Simulation summary

compound & space group & system & functional & remark & result \\
\hline
GaLaO$_3$ & Pm$\bar{3}$m & at a pressure of 4 GPa & MACE-MPA-0 (machine-learned potential) & - & lowest zone-centre optic mode frequency (negative when imaginary) 67.84 cm-1 \\
GaInZn$_2$O$_5$ & P6$_3$/mmc & (0001)-plane biaxial strain: +3%, cell clamped out of plane & PBEsol & doubtful & orientationally averaged effective hole mass (harmonic average) 2.971 m_e \\